Within DFT-r2SCAN, Au₂SiSe₃ (Cc) is found to have a lowest Γ-point phonon frequency excluding acoustic modes (imaginary reported as negative) of 32.57 1/cm. Cu₃Pd₈ (C2/m) was studied in SevenNet-0 (machine-learned potential), where its B0 equals 162 GPa. MgCdSc3Ag (I4/mmm) (-2% biaxial strain in the (110) plane) was studied in DFT-PBEsol, where its mean atomic volume equals 20.5 Å³ per atom. Within DFT (LDA), AgHfF₆ (R3̄) (remark: doubtful: it includes the strain energy of another functional's geometry) is found to have a formation energy of -2.91 eV atom⁻¹. Within DFT-r2SCAN, Ti5Mg3 (Cmmm) is found to have a B0 of 81 GPa. B2 CsBr (-0.8% biaxial strain parallel to (110)) was studied in vdW-DF2, where its calculated band-gap energy equals 4.09 eV. In the lab, unstrained CsBr (Pm-3m) shows a band gap of 7.3 eV. Within DFT (LDA), Sn₂Te₃ (R3̄m) (+3% (0001) biaxial strain, out-of-plane dimension fixed) is found to have a calculated band-gap energy of 0.00 eV. Be₂MgS₃ (Cc) was studied in DFT-PBEsol, where its hole effective mass mh* harmonically averaged over directions equals 0.610 m₀ and its median photon energy hν for optical transitions equals 6.942 eV.